{"formula": "Y6BiSb2Te3", "sg": "C2/m, No. 12", "xc": "r2SCAN+rVV10", "N(E_F) [per eV per atom]": 0.39}
{"formula": "TiAl12", "sg": "Im-3", "xc": "DFT (r2SCAN)", "N(E_F) [per eV per atom]": 0.66}
{"formula": "Cs6NbP4", "sg": "P6_3mc, No. 186", "xc": "r2SCAN+rVV10", "N(E_F) [per eV per atom]": 0.66}
{"formula": "Cu3Se2Cl2", "sg": "P2/m, No. 10", "xc": "DFT (r2SCAN)", "N(E_F) [per eV per atom]": 0.38}
{"formula": "Ti9In3C2", "sg": "P-3m1, No. 164", "xc": "DFT (r2SCAN)", "N(E_F) [per eV per atom]": 0.69}
{"formula": "Cu4AuAl", "sg": "C2/m, No. 12", "xc": "DFT (r2SCAN)", "N(E_F) [per eV per atom]": 0.29}
{"formula": "Ba6Bi6O17", "sg": "Immm, No. 71", "xc": "DFT (r2SCAN)", "N(E_F) [per eV per atom]": 0.11}
{"formula": "Co4As3S5", "sg": "R3", "xc": "DFT (r2SCAN)", "N(E_F) [per eV per atom]": 0.28}
{"formula": "Mg2Ga6Ge", "sg": "Immm", "xc": "DFT (r2SCAN)", "N(E_F) [per eV per atom]": 0.33}
{"formula": "Mn2Cu", "sg": "P-1", "xc": "DFT (r2SCAN)", "N(E_F) [per eV per atom]": 0.36}
{"formula": "YCu4Si3", "sg": "P4/mmm, No. 123", "xc": "DFT (r2SCAN)", "N(E_F) [per eV per atom]": 0.29}
{"formula": "YIr2Ga2", "sg": "I4/mmm, No. 139", "xc": "DFT (r2SCAN)", "N(E_F) [per eV per atom]": 0.63}
{"formula": "PtCu6Au3", "sg": "P2_1/m, No. 11", "xc": "DFT (r2SCAN)", "N(E_F) [per eV per atom]": 0.29}
{"formula": "Ba2Bi3", "sg": "Immm, No. 71", "xc": "r2SCAN+rVV10", "N(E_F) [per eV per atom]": 0.45}
{"formula": "Sr2Pd3Ga4Ge", "sg": "P-4m2, No. 115", "xc": "DFT (r2SCAN)", "N(E_F) [per eV per atom]": 0.48}
{"formula": "ScIr6Al5", "sg": "Immm, No. 71", "xc": "DFT (r2SCAN)", "N(E_F) [per eV per atom]": 0.16}
{"formula": "CeAc3N4", "sg": "Pmn2_1, No. 31", "xc": "DFT (r2SCAN)", "N(E_F) [per eV per atom]": 0.36}
{"formula": "Mg2Au5", "sg": "C2/c, No. 15", "xc": "DFT (r2SCAN)", "N(E_F) [per eV per atom]": 0.26}
{"formula": "SrAg8In4", "sg": "I4/mmm, No. 139", "xc": "DFT (r2SCAN)", "N(E_F) [per eV per atom]": 0.32}
{"formula": "MgTiPd2Ga2", "sg": "P-3m1, No. 164", "xc": "DFT (r2SCAN)", "N(E_F) [per eV per atom]": 0.60}
{"formula": "TiW", "sg": "P2_1/m, No. 11", "xc": "DFT (r2SCAN)", "N(E_F) [per eV per atom]": 1.06}
{"formula": "YbRu3B2", "sg": "P6/mmm", "xc": "DFT (r2SCAN)", "N(E_F) [per eV per atom]": 0.98}
{"formula": "CaGdNi2P2", "sg": "P6_3/mmc, No. 194", "xc": "DFT (r2SCAN)", "N(E_F) [per eV per atom]": 0.34}
{"formula": "Ni3S", "sg": "C2", "xc": "DFT (r2SCAN)", "N(E_F) [per eV per atom]": 0.76}
{"formula": "Sc2ZrZn2", "sg": "P4/mbm, No. 127", "xc": "DFT (r2SCAN)", "N(E_F) [per eV per atom]": 0.78}
{"formula": "La6PdAu2C", "sg": "P2_1/c, No. 14", "xc": "DFT (r2SCAN)", "N(E_F) [per eV per atom]": 0.94}
{"formula": "WFe4Pt5", "sg": "P4/mmm, No. 123", "xc": "DFT (r2SCAN)", "N(E_F) [per eV per atom]": 0.57}
{"formula": "Hf2TiGa", "sg": "P4/mmm, No. 123", "xc": "DFT (r2SCAN)", "N(E_F) [per eV per atom]": 0.74}
{"formula": "ordered Ag3Ga0.5Al0.5", "sg": "R-3, No. 148", "xc": "DFT (r2SCAN)", "N(E_F) [per eV per atom]": 0.25}
{"formula": "Pd8Ga2Sb", "sg": "C2/m, No. 12", "xc": "DFT (r2SCAN)", "N(E_F) [per eV per atom]": 0.38}
{"formula": "Ba3Zn2As2P2", "sg": "C2/m, No. 12", "xc": "r2SCAN+rVV10", "N(E_F) [per eV per atom]": 0.095}
{"formula": "MnCoGe", "sg": "Ima2, No. 46", "xc": "DFT (r2SCAN)", "N(E_F) [per eV per atom]": 0.29}